First-principles data

## IrH(CO)⁻ formation from gaseous IrH(CO)$_2$ by electron-induced dipolar dissociation with loss of CO⁺
CCSD(T)//ωB97X-D3(BJ) results
remark: not checked against measurements; includes a large, rough spin-orbit shift
0 K thermochemical threshold energy: 13.94 eV

## bare Mo(110) surface, reaction [C6H17N2Si]* + Mo(NMe2)4 → NMe2* + [C6H17N2Si]Mo(NMe2)3* (Mo(NMe2)4 = tetrakis(dimethylamido)molybdenum) at a full inhibitor layer of bis(dimethylamino)dimethylsilane (bound by SiMe2(NMe2)2 → SiC6H17N2* + ½ H2; 2.0 per nm²), 1.54 nm² cell, gas at 10 Pa
transition-state theory on r2SCAN+rVV10 results
remark: not checked against measurements; a structure isn't fully relaxed; from a constrained structure, not a true saddle; with estimated vibrations
log10 of the frequency factor for reaction of the adsorbed molecule in s⁻¹ at 250 °C: 9.4
log10 of the rate constant from the adsorbed state in s⁻¹ at 250 °C: -24.7

## silicon (100) surface in the 2×1 reconstruction with one fluorine atom at each end of every dimer, etch step F2(g) → F (on a further Si and a further Si) + F (on the site's neighbour Si), with the surface's Si-Si parted (the first reaction of F2 near the Si-Si back bond of (*Si)2(*SiF)SiF; biaxially strained by +2%), 1.23 nm² cell
HSE06-D3(BJ)//r2SCAN+rVV10 results
remark: its k-points omit Γ, so the gap may be too wide
calculated HOMO–LUMO gap of the thin slab before the step, including surface states: 1.84 eV
energy of the highest occupied state of the initial slab, referenced to vacuum: -7.25 eV
lowest unoccupied orbital energy of the initial slab on the absolute vacuum scale: -5.41 eV
calculated band gap of the thin slab with adsorbed products, including surface states: 1.66 eV

## bare m-HfO$_2$($\bar{1}$11) surface, ordered monolayer of the alcohol C18H38O (R-OH → RO* + H*, R = octadecyl, H* on a surface anion)
rev-vdW-DF2 results
remark: not checked against measurements; a small difference, which magnifies errors; at one density or more, protons moved, so the layer isn't quite the equation's product
energy change per molecule added on taking the packing density from 2.29 to 4.58 per nm² (negative if energy is released): -2.6 eV

## CoSi$_2$ (space group Fm$\bar{3}$m), (1 0 0) surface plane, outer planes as cut: Si2/Co/Si2/Co at depths of 0.0/1.3/2.7/4.0 Å
optB88-vdW//rev-vdW-DF2 results
remark: not checked against measurements
workfunction: 4.96 eV
lab value: CoSi2 (Fm-3m): work function 4.4 eV (approximate mid-value of reported values)

## OH-terminated α-cristobalite SiO$_2$(101) with 4.9 single Si-OH groups per nm², gain peak (mostly the symmetric C-H stretch of CH3 bonded to N) in the infrared difference spectrum (after less before, reacting groups only, field normal to the surface, 20 cm-1 line width) of the step O-H* + Mo(NtBu)2(NMe2)2 → O-Mo(NtBu)2(NMe2)* + HNMe2, 1.6 nm² cell
r2SCAN+rVV10 results
remark: not checked against measurements; the product may have lower forms
increase in I$_{IR}$ per cell, reported as one line of the same peak amplitude: 31 km/mol

## bare W(110) surface, reaction APTES → C9H22NO3Si* + H* (by C-H scission; APTES = (3-aminopropyl)triethoxysilane), 1.13 nm² cell
rev-vdW-DF2//r2SCAN+rVV10 results
remark: not checked against measurements
ΔE$_{rxn}$ (separated reactants → adsorbed products, surface annealed): -3.02 eV

## 4H-SiC(0001) with bilayer-height steps and H termination away from the reaction site, reaction CH3Cl(g) → CH3* + Cl* (dissociative adsorption; CH3 goes to the C atom and Cl to the Si atom) at an atom of a step's edge and a top atom bonded to it (bare C and bare Si), 2.62 nm² cell
transition-state theory on RPBE//r2SCAN+rVV10 results
remark: r2SCAN+rVV10 missed its lab check on barriers
lg(r/s⁻¹) per free surface site, gas → TS, 1 Torr, 1100 °C: 1.5
lg(r/s⁻¹) per free surface site, gas → TS, 1 Torr, 1350 °C: 2.0
lg(r/s⁻¹) per free surface site, gas → TS, 1 Torr, 1600 °C: 2.3

## e + SiHClBrI → H + SiClBrI+ + 2e (dissociative ionization, gas phase)
PBE0-D3(BJ)//ωB97X-D3(BJ) results
remark: not checked against measurements
0 K thermochemical threshold energy: 11.11 eV

## transition state in the aqueous cleavage of the Ti-N bond of Ti(OOH)(OH)2-NHTi(OH)3 (a cluster model of titanium nitride in peroxide) by water, 3 further explicit waters, in pure water, hydrolysis; at this point: Ti-O forms, Ti-N breaks and H transfer
ωB97M-V/SMD//B3LYP-D4 results
Ti-N WBO (bond to leaving group): 0.08
net atomic charge of the titanium centre from intrinsic atomic orbitals: 1.48 e
IAO charge on the leaving N: -0.91 e
Ti-O Wiberg bond order (forming bond): 0.34

## gas-phase reaction PH2(OEt) → PH3 + MeCHO
ωB97M-V//PBE0-D3(BJ) results
remark: not checked against measurements
ΔH‡ (298 K), one step: 321.2 kJ/mol
single-step Gibbs free energy barrier at 298 K and 1 bar: 321 kJ/mol
single-step Gibbs free energy barrier at 500 K and 1 bar: 321 kJ/mol
single-step Gibbs free energy barrier at 700 K and 1 bar: 320 kJ/mol

## CoAl (space group Pm$\bar{3}$m), Co randomly substituted for Al, 11.8 per 100 lattice sites, or 24% of the Al sites, begun with parallel moments, atoms at rest, averaged over directions, two spin channels in parallel
LDA + Kubo-Greenwood on PBEsol geometries results
remark: not checked against measurements; spin mixing could raise it severalfold; functionals differ widely on it
residual resistivity ρ$_0$: 104 μΩ·cm
residual resistivity per unit defect concentration: 8.8 μΩ cm per % of sites

## gaseous N2H⁺, singlet, cation of: diazenyl radical
ωB97X-D3(BJ) results
ZPE: 0.453 eV

## amorphous In-Ga-Zn oxide (In:Ga:Zn = 3:1:1), O atom (bonded to 2 In, 1 Ga and 1 Zn at 1.97 to 2.27 Å), defect-free, quenched sample 1
r2SCAN results
remark: such values missed their lab check; a learned potential made the glass
¹⁷O quadrupolar coupling constant C_Q: 1.09 MHz
electric-field-gradient (EFG) asymmetry η: 0.48

## GaN, H-Sc pair (H$_{\mathrm{i}}$–Sc$_{\mathrm{Ga}}$), net spin 1 μB at charge 0 and 0 μB at charge -1
HSE06 results
remark: one charge is never the lowest (negative U); the pair isn't bound at some charges; such barriers missed their lab check, and real ones can be far lower
classical activation energy for electron capture at charge 0, from the CC diagram: 0.06 eV
Marcus activation energy for electron capture by the defect in charge state 0: 0.12 eV
Marcus-theory energy barrier to hole capture, initial charge -1: 0.11 eV

## amorphous In-Ga-Zn oxide (In:Ga:Zn = 4:2:3), Ga atom (bonded to 4 O; 2.84 Å from the defect) at interstitial H (charge -1; as H on metal; nearest metals In at 1.9 Å, In at 1.9 Å, Ga at 2.8 Å, Ga at 2.9 Å and In at 3.2 Å)
LAK on r2SCAN geometries results
remark: such values missed their lab check; a learned potential made the glass; usually not the lowest form at this charge
gallium-71 quadrupolar coupling C_Q: -17.7 MHz

## underdense amorphous InGaZnO$_4$ of density 5.24 g/cm³, Zn atom (neighbours O at 1.96, 1.99, 2.03 and 2.05 Å; nearest metal In at 3.16 Å; 2.34 Å from the defect) at an O vacancy (charge +2; the missing O was bonded to 2 In and 2 Zn; nearest metals Zn at 2.3 Å, In at 2.5 Å, Zn at 3.1 Å, Ga at 3.3 Å and In at 3.3 Å)
LAK on r2SCAN geometries results
remark: such values missed their lab check; a learned potential made the glass
⁶⁷Zn quadrupolar coupling constant C_Q: 51.4 MHz
electric-field-gradient (EFG) asymmetry η: 0.03

## a-Al$_2$O$_3$ with OH coverage of 7.2 nm⁻², O atom (bonded to C and Si, and to Al of the surface) of intact adsorbed SiMe3(OEt), coverage 0.90 per nm²
r2SCAN ΔSCF on r2SCAN+rVV10 geometries results
remark: not checked against measurements; one small patch, and a learned potential made the glass; the surface is metastable, as it has a lower form
core-level O 1s binding-energy shift (relative to O bonded to C and Si in gaseous SiMe3(OEt)): 1.07 eV
initial-state part of the O 1s shift (relative to O bonded to C and Si in gaseous SiMe3(OEt)): 2.11 eV
final-state (screening) part of the O 1s shift (relative to O bonded to C and Si in gaseous SiMe3(OEt)): -1.04 eV

## reaction Ru(CH3C(CH)C(CH2)CH3)(CO)3* → Ru(CO)3* + CH3C(CH)C(CH2)CH3* on Ru/Si-terminated CsCl-type RuSi(110)
harmonic transition-state theory on RPBE//rev-vdW-DF2 results
remark: the barrier may be too low, as DFT didn't follow the whole path
200 °C forward rate constant, log10(k/s⁻¹): 10.5
300 °C forward rate constant, log10(k/s⁻¹): 10.9
400 °C forward rate constant, log10(k/s⁻¹): 11.2
log10 of the reverse reaction rate per site in s⁻¹ at unit coverages and 300 °C: 6.7

## amorphous oxide of Ga and Zn in the atomic ratio 1:2, O atom (bonded to 1 Ga and 3 Zn; to 1 Ga and 2 Zn without the defect; 3.94 Å from the defect) at an O vacancy (charge +2; the missing O was bonded to 4 Zn; nearest metals Zn at 2.1 Å, Zn at 2.4 Å, Zn at 2.5 Å, Zn at 2.9 Å and Ga at 3.0 Å)
r2SCAN results
remark: such values missed their lab check; a learned potential made the glass; includes a lasting rearrangement of the glass
¹⁷O quadrupolar coupling constant C_Q: -2.67 MHz
electric-field-gradient (EFG) asymmetry η: 0.83

## InP (space group F$\bar{4}$3m), (111) CTB, a rotation twin, under 2% compressive biaxial strain in the plane
PBEsol on r2SCAN geometries results
change in electron potential energy across the fault in the direction of the cation face: 0.004 eV

## amorphous In-Ga-Zn-O (In:Ga:Zn = 1:1:4), O atom (of a hydroxyl; neighbours Ga at 1.88 Å (which has 4 O), Zn at 2.05 Å (5 O), Zn at 2.24 Å (5 O); H at 1.010 Å; 1.01 Å from the defect) at interstitial H (charge +1; as a hydroxyl; nearest metals Zn at 2.3 Å, Ga at 2.4 Å, Ga at 2.7 Å, Zn at 2.8 Å and Zn at 3.2 Å), 1 eV broadening, energy scale calibrated to ZnO's measured peak
r2SCAN with half a core hole results
remark: not checked against measurements; a learned potential made the glass; includes a lasting rearrangement of the glass
O K-edge XAS peak cross-section (1st of 2 peaks): 1.07 Mb
O K-edge XAS intensity at the top of peak 2 of 2 (as a cross section): 1.63 Mb

## Ag, substitutional Nb atom (Nb$_{\mathrm{Ag}}$)
PBEsol results
site-projected magnetic moment at the solute, μ$_{solute}$: 0.0 μ_B
difference in total spin moment between the defective and perfect supercells, M(defect) − M(perfect): 0.0 μ_B

## non-crystalline Ga$_2$O$_3$, Ga atom (bonded to 5 O; 3.93 Å from the defect) at an O vacancy holding one H (charge +1; as H on metal; the missing O was bonded to 3 Ga; nearest metals Ga at 1.7 Å, Ga at 1.9 Å, Ga at 2.5 Å, Ga at 3.1 Å and Ga at 3.5 Å)
r2SCAN results
remark: not checked against measurements; a learned potential made the glass; without the cell's charged background, about 0.2 eV higher per unit of positive charge; with the core hole its sign may differ
initial-state contribution to the Ga 1s binding energy shift from the average over Ga atoms in the defect-free film: 0.92 eV
initial-state Ga 1s core-level binding energy shift relative to the same atom in the defect-free structure: 0.01 eV

## amorphous In-Ga-Zn oxide (In:Ga:Zn = 3:1:2), In atom (with a share of the trapped electrons; neighbours O at 2.19, 2.20 and 2.21 Å; nearest metal Zn at 2.75 Å; 1.45 Å from the defect) at an O vacancy (charge 0; the missing O was bonded to 1 In, 1 Ga and 2 Zn; nearest metals In at 1.4 Å, Zn at 1.8 Å, Zn at 2.6 Å, Ga at 3.0 Å and Ga at 3.6 Å)
r2SCAN results
remark: not checked against measurements; a learned potential made the glass; with the core hole its sign may differ
initial-state contribution to the In 1s binding energy shift from the average over In atoms in the defect-free film: 0.32 eV
initial-state In 1s core-level binding energy shift relative to the same atom in the defect-free structure: -0.07 eV

## bixbyite In$_2$O$_3$, vacancy-Ga pair (Va$_{\mathrm{In}}$–Ga$_{\mathrm{In}}$), charge 0, spin 1/2, on the In site with 6 O at a mean 2.19 Å and the In site with 6 O at a mean 2.19 Å, about C1 symmetry, nucleus: In with 6 O at 2.13 to 2.45 Å, 2.45 Å from the atom with the most spin
r2SCAN on HSE06 geometries results
e²Qq/h of ¹¹⁵In: 214 MHz
integrated spin magnetization in the atom's Voronoi volume: -0.002 electrons

## Sb substitutional at the Mo site of freestanding single-layer 2H-MoSe$_2$
rev-vdW-DF2 results
remark: such values missed their lab check
(+1/0) CTL above the VBM: -0.02 eV
(+1/0) CTL below the CBM: 1.52 eV
vacuum-aligned ε(+1/0): -5.56 eV
(0/−1) CTL above the VBM: 0.74 eV
(0/−1) CTL below the CBM: 0.76 eV
vacuum-aligned ε(0/-1): -4.80 eV

## gaseous CoOF⁺, quartet, cation of: fluorooxocobalt
ωB97X-D3(BJ) results
remark: a ground state's spin is unsure
internuclear separation R(Co–O): 1.684 Å
internuclear separation R(Co–F): 1.666 Å
angle F-Co-O: 148 deg

## freestanding (011)-oriented monoclinic ZrO$_2$ (P21/c) thin film with a thickness of 8 cation layers, at +3% biaxial strain, bare
r2SCAN+rVV10 results
remark: the same calculation in HSE06 missed its lab check; the k-mesh can miss a band edge
mean bulk-based ionization potential (IP) of the top and bottom surfaces: 6.20 eV

## bare Ru(0001), etch step HF(g) → F (on 3 Ru) + H (on 3 Ru) (HF breaking its H-F bond), 1.01 nm² cell
transition-state theory on RPBE//r2SCAN+rVV10 results
remark: not checked against measurements
log10 of the pseudo-first-order rate constant in s⁻¹ per free site, from the gas at 1 Torr and 25 °C: -3.8
log10 of the pseudo-first-order rate constant in s⁻¹ per free site, from the gas at 1 Torr and 250 °C: -0.8
log10 of the pseudo-first-order rate constant in s⁻¹ per free site, from the gas at 1 Torr and 600 °C: 1.0

## a free-standing (001) film of 6 cation layers cut from brookite (Pbca) TiO2, indexed on a 9.2 × 5.4 × 5.1 Å cell, with 1 NH3 taken up on each face per 50 Å² cell
r2SCAN+rVV10 results
ΔE$_{ads}$ per NH$_3$ vs. the bare slab (exothermic if negative): -1.287 eV

## the aqueous cleavage of the Si-Si bond of Si(OH)3-SiH3 (a cluster model of silicon) by H2F3⁻, 3 further explicit waters, etchant at 1 mol/L, associative path
DLPNO-CCSD(T)/CBS//B3LYP-D4 plus ωB97M-V/SMD solvation results
remark: this method missed its lab check
G(reactant complex) − G(separated reactants) at 25 °C: 14.3 kJ/mol
Gibbs energy of activation Δ‡G for TS1 measured from the isolated reactants (formation of the Si-F bond, 25 °C): 57.5 kJ/mol
ΔG$_{IM}$ relative to the sum of the isolated reactants (adduct intermediate, T = 25 °C): 36.0 kJ/mol
second transition-state free energy at 25 °C for silicon–silicon bond cleavage with 4 hydrogen transfers, referenced to infinitely separated reactants: 57.5 kJ/mol
product-complex free energy at 25 °C, referenced to the free reactants: -126.6 kJ/mol